| formula | symmetry | case | functional | remark | result |
|---|---|---|---|---|---|
| SiOCH, modeled as methylated amorphous SiO2 with 2.8 Si-CH3 and 1.4 OH per nm² | - | reaction AcOH → OAc* + H* (by O-H scission, opening one of the surface's Si-O bonds; AcOH = acetic acid), 1.45 nm² surface unit cell, gas-phase pressure of 10 Pa | transition-state theory on ωB97M-V//r²SCAN+rVV10 | r2SCAN+rVV10 missed its lab check on sticking probabilities; a lower, reacted state exists; one patch of a glass that a learned potential made; the slab may have a lower form; with estimated vibrations | lg(k/s⁻¹) for the reaction starting from the adsorbed state, 250 °C -2.9 |
| β-Ga2O3 (C2/m) with B on 4.17% of the Ga sites (1.6×10²¹ cm⁻³) | - | periodic array of neutral dopants, site beside 4 O, at the undoped r2SCAN lattice, site symmetry m, no spin-orbit coupling | LAK on r²SCAN geometries | the same calculation in HSE06 missed its lab check; another form is close in energy, and other methods may prefer it; other states lie between the host-like edges | theoretical doping-induced change in the separation of the host-like conduction and valence band edges -0.014 eV |
| gaseous PdBr2 | - | name: palladium dibromide | ωB97M-V without VV10//ωB97X-D3(BJ) | - | permanent dipole moment 3.27 D |
| one added water molecule (whole or as two hydroxyls) in amorphous In-Zn oxide (In:Zn = 1:1) | - | at a site beside a void where it rests at charge 0 as two hydroxyls, with O bonded to Zn at 1.95 Å, Zn at 2.12 Å, In at 2.15 Å, and O bonded to Zn at 2.01 Å, Zn at 2.14 Å, Zn at 2.23 Å, Fermi level at the conduction band minimum, against water vapour | DD-PBE0 | a learned potential made the glass; not checked against measurements, and a related check on crystals missed; without dispersion; one site in one model; includes a lasting rearrangement of the glass | charged-state formation energy (q = 0) -0.62 eV |
| AlN (wurtzite), Si content 6.25% of cation sites, compensating cation vacancies 2.08% of cation sites | - | (0001)-oriented film at 0% biaxial strain, single Al44Si3N48 special quasirandom structure, monodomain | r²SCAN+rVV10 | not checked against measurements | e33 piezoelectric coefficient 1.51 C/m2; e31 piezoelectric coefficient -0.58 C/m2; e15 piezoelectric coefficient -0.32 C/m2; e31,f -1.00 C/m2 |
| the gas-phase dissociative electron attachment e⁻ + GeMeCl2 → GeMeCl + Cl⁻ | - | - | B2GP-PLYP-D3(BJ)//ωB97X-D3(BJ) | not checked against measurements | thermochemical threshold at 0 K -0.90 eV |
| wurtzite zinc oxide | - | lithium at the zinc position, using elemental reference phases for the atomic chemical potentials | hybrid DFT (HSE06) | a lower state may be missing; not checked against measurements | E_form (E_F at midgap) 0.61 eV; defect charge state q (E_F at midgap) -1 e; charge-state -1 formation energy (E_F at the VB maximum) 1.88 eV |
| an isolated pair of neutral Rb and Au atoms | - | lowest electronic state found, positive if the Au end is positive | scalar-relativistic r²SCAN | - | dipole moment with the atoms 2.4 Å apart -7.46 D |
| amorphous In-Ga-O with In:Ga = 1:5 | - | O atom (bonded to 3 Ga; 3.29 Å from the defect) at interstitial H (charge +1; as a hydroxyl; nearest metals Ga at 2.5 Å, Ga at 2.5 Å, Ga at 2.7 Å, Ga at 2.8 Å and Ga at 3.1 Å) | LAK on r²SCAN geometries | such values missed their lab check; a learned potential made the glass | ¹⁷O quadrupole coupling C_Q (eQV_zz/h) 5.15 MHz |
| amorphous In-Ga-Zn oxide (In:Ga:Zn = 5:1:6) | - | 12 O atoms (those within 4 Å of the defect) at an O vacancy holding one H (charge -1; as H on metal; the missing O was bonded to 2 In and 2 Zn; nearest metals Zn at 1.9 Å, In at 2.1 Å, In at 2.1 Å, Zn at 2.5 Å and In at 3.2 Å) | DFT (r2SCAN) | not checked against measurements; a learned potential made the glass; it may ionize in a larger cell; metals trap two of the electrons, and in HSE06 such forms are almost never as stable as charge +1; without the cell's charged background, about 0.2 eV higher per unit of positive charge | average initial-state O 1s core-level binding energy shift relative to the same atoms in the defect-free structure -0.01 eV |
| scission of chemisorbed SiCl2I2 into adsorbed SiCl2I and adsorbed I on CsCl-type RuSi(110) with Ru/Si termination | - | - | harmonic transition-state theory on RPBE//rev-vdW-DF2 | it probably has a faster way to split | log₁₀(k_−1/s⁻¹), reverse step, per site with θ = 1 for each reacting adsorbate, T = 300 °C -2.6; log10 of the reactive sticking coefficient at 300 °C -7.7 |
| diamond cubic Si | Fd-3m | vacancy of Si next to interstitial O, charge +1, spin 1/2, about C2v symmetry, nucleus: Si with 3 Si at 2.32 to 2.33 Å, with the most spin, mean of 2 alike | PBEsol on HSE06 geometries | another electronic state than HSE06's | spin density integrated over the atom's Voronoi cell 0.072 electrons |